Computed values

Formula  Symmetry  Case  Functional  Remark  Result
HfSSe  #156  ε_biax = +0.5% in the (0001) plane  PBE+D3(BJ)  -  strain energy 0.310 meV per atom; mean in-plane normal stress in the tension-positive convention 0.756 GPa
β-Y2Si2O7  #12  ε_biax = -0.75% in the (100) plane  PET-OMat-S (machine-learned potential)  -  strain energy 0.879 meV per atom; mean in-plane normal stress in the tension-positive convention -1.417 GPa
Pd3As2Se2  #12  +1.8% shear deformation between [010] and [001]  MACE-MPA-0 (machine-learned potential)  -  strain energy 0.207 meV per atom; shear stress 0.187 GPa
Ag5FCl4  I4/mmm  +3% biaxial strain in the (100) plane, other dimensions held  PET-OMAD-S (machine-learned potential)  -  strain energy 12.24 meV per atom; mean in-plane normal stress in the tension-positive convention 2.961 GPa
B31 NiSi  -  ε_biax = -1% in the (001) plane  PBE  doubtful  strain energy 2.345 meV per atom
Co7Cu  C2/m  +1% uniaxial strain along [001]  MEAM (force field)  -  strain energy 0.640 meV per atom; uniaxial stress (+ tensile, − compressive) 1.765 GPa
Al6TaTi  #65  ε_biax = +1.5% in the (001) plane  PET-MAD-S 1.6 (machine-learned potential)  -  strain energy 6.237 meV per atom; mean in-plane normal stress in the tension-positive convention 4.095 GPa
GeSi2O6  C222  +1.5% uniaxial strain along [010]  PBEsol  -  strain energy 0.727 meV per atom; uniaxial stress (+ tensile, − compressive) 1.284 GPa